Simulation summary

formula; system; theory; remark; result
α-cristobalite SiO₂ (101) with silanol number αOH = 4.9 nm⁻² (single silanols); "C atom (in C12H34N4Zr; bonded to 3 H and N; C-N 1.45 Å) of reacted Zr(NEtMe)4 (turned into C12H34N4Zr (with H2 from the slab, on O)), surface coverage 0.61 nm⁻²"; PBEsol ΔSCF on r2SCAN+rVV10 geometries; "not checked against measurements; other products may be lower"; C 1s BE shift relative to the average over 4 C atoms with 3 H and one N neighbor in free Zr(NEtMe)4 molecules 1.16 eV
hydroxylated monoclinic ZrO2(-111), with 4.5 bridging OH per nm²; "C atom (in C4H13HfN2O; bonded to 3 H and N; one of 4 alike) of the adsorbed product of the step O-Hf(NMe2)3* + H2O → O-Hf(NMe2)2(OH)* + HNMe2 (earlier: Hf(NMe2)4 binds at O-H and loses NMe2 as HNMe2), coverage 0.75 per nm²"; r2SCAN ΔSCF on r2SCAN+rVV10 geometries; "not checked against measurements; the product may have lower forms"; "core-level shift of C 1s, referenced to C bonded to 3 H and N in isolated Hf(NMe2)4, mean of 8 such atoms -0.85 eV; initial-state C 1s binding energy shift vs. C bonded to 3 H and N in gas-phase Hf(NMe2)4, mean of 8 such atoms 0.28 eV; ΔEFS for C 1s relative to C bonded to 3 H and N in gaseous Hf(NMe2)4, mean of 8 such atoms -1.13 eV"
monoclinic HfO₂(001) hydroxylated to 7.6 bridged OH groups/nm²; "C atom (bonded to 3 H and N; one of 6 alike) of intact adsorbed HfCp(NMe2)3, surface coverage 0.95 nm⁻²"; PBEsol ΔSCF on r2SCAN+rVV10 geometries; "not checked against measurements; partly dissociated, with a bond stretched by over 18%; at best metastable, as a reacted form is lower"; C 1s core-level shift relative to C bonded to 3 H and one N in gas-phase CpHf(NMe2)3 -0.53 eV
hydroxylated alpha-phase Al₂O₃ (0001) with 15.3 × 10¹⁴ bridging OH groups per cm²; "C atom (in a molecule with no bond to the surface; bonded to 2 H, O and C) of intact adsorbed BuOH, surface coverage 0.73 nm⁻²"; r2SCAN ΔSCF on r2SCAN+rVV10 geometries; not checked against measurements; "core-level C 1s binding-energy shift (relative to C bonded to 2 H, O and C in gaseous BuOH) -1.05 eV; initial-state part of the C 1s shift (relative to C bonded to 2 H, O and C in gaseous BuOH) -0.17 eV; final-state (screening) part of the C 1s shift (relative to C bonded to 2 H, O and C in gaseous BuOH) -0.88 eV"
SiO2 on 4H-SiC(11-20); "C atom (bonded to 1 C at 1.58 Å and 3 Si at 1.89 to 1.96 Å; 1.7 Å from the defect's centre; 3.7 Å into the 4H-SiC from the interface) at a Si vacancy (charge -1; spin moment 1 μB; 2.2 Å into the 4H-SiC from the interface) in a stack"; r2SCAN ΔSCF on HSE06 geometries; "atoms' shifts narrowly missed their lab check; one small model of the interface; the mean of any spin-split line; includes a wider rearrangement of the stack; atoms move off their sites"; C 1s chemical shift relative to the same atom in the absence of the defect 0.28 eV